Calculated properties

Q: What does GGA-PBEsol give for palladium iridium germanide (PdIrGe) (P6$_3$/mmc) (8 GPa)?
A: The average volume per atom is 13.9 Å³ per atom.